Simulation summary

| Crystal | Symmetry | System | Theory | Remark | WF [eV] |
|---|---|---|---|---|---|
| CuPd2Ta | No. 139 | (100) facet, 5.8 Å film | r2SCAN | - | 4.76 |
| InNb2Ti2 | No. 12 | (010) facet, 11.1 Å film | PBEsol | - | 4.24 |
| RuY3Ba | No. 194 | (10-10) facet, 6.7 Å film | HSE06 | - | 2.63 |
| YGeBi | No. 63 | (001) facet, 12.4 Å film | HSE06 | - | 3.73 |
| SnNi6TeSe | No. 107 | (100) facet, 7.4 Å film | HSEsol | - | 4.68 |
| Ni3Mg2As | No. 194 | (10-10) facet, 4.3 Å film | HSEsol | - | 3.91 |
| ZnNi2Co | No. 123 | (110) facet, 5.3 Å film | optPBE-vdW | - | 4.89 |
| Hg2U | No. 191 | (11-20) facet, 7.6 Å film | LDA | - | 4.23 |
| W5Ta6Ti | No. 71 | (001) facet, 20.5 Å film | HSE06 | - | 4.96 |
| FeMn2B2 | No. 127 | (101) facet, 5.1 Å film | HISS | doubtful | 4.07 |
| ZnW2Ti3 | - | (110)-oriented film, about 9 Å thick, with V for the outermost Ti | r2SCAN | doubtful | 4.73 |
| Pd3Te2 | No. 63 | (100) facet, 7.8 Å film | LDA | - | 4.95 |
| CaLaRh4In2 | P-6m2 | (11-20) surface, 4.5 Å film | PBEsol | - | 3.56 |
| Zn3Ta | No. 194 | (0001) facet, 15.5 Å film | vdW-DF3-opt1 | - | 4.45 |
| InPtRhSc | - | (100)-oriented film, about 11 Å thick, with Sn for the outermost In | HSE06 | - | 3.96 |
| Pd2Ti3Hf | No. 99 | (110) facet, 6.6 Å film | HSE06 | - | 3.89 |
| AuZn | P213 | (001) surface, 10.0 Å film | r2SCAN | - | 4.67 |
| Pd6PtMo2 | No. 12 | (100) facet, 11.0 Å film | TM | - | 4.51 |
| Pt3RuY4 | No. 123 | (110) facet, 9.7 Å film | optPBE-vdW | - | 3.60 |
| Cu3Co2Zr3 | No. 189 | (10-10) facet, 17.0 Å film | LDA | - | 3.99 |
| TaLaSi3 | No. 194 | (11-20) facet, 6.2 Å film | optB88-vdW | - | 4.66 |
| Pd2P | No. 225 | (111) facet, 13.0 Å film | PBEsol | - | 4.43 |
| WFe5Si4 | - | (110)-oriented film, about 8 Å thick (on the ordered crystal's own axes) | PBEsol | - | 4.93 |
| SnNiMn | No. 216 | (110) facet, 6.1 Å film | r2SCAN | - | 4.33 |